Simulation summary

r2SCAN+rVV10 run on amorphous SiO2 with 1.4 free OH per nm², etch step (*O)3Si(OH) + HF(g) + NH3(g) → (*O)3SiF + H2O(g) + NH3(g) (HF replacing OH, with NH3 as the proton's relay), at the Si that starts bonded to O at 1.62, O at 1.64, O at 1.64 and O at 1.66 Å, whose 1.62 Å bond breaks, 1.45 nm² cell (remark: one patch of a glass that a learned potential made; one site of one small amorphous model; other bonds change too; the surface is metastable, as it has a lower form) finished: new Si-F bond length in the product = 1.58 Å
r2SCAN+rVV10 run on Si(111), with one H on each top Si atom, etch step (*Si)2SiF2 + HF(g) + NH3(g) → (*Si)SiF3 + *SiH + NH3(g) (HF breaking the Si-Si back bond, with NH3 as the proton's relay; once the site has reacted with 1 HF), 1.15 nm² cell finished: new Si–F bond length in the product = 1.59 Å, new Si–H bond length in the product = 1.48 Å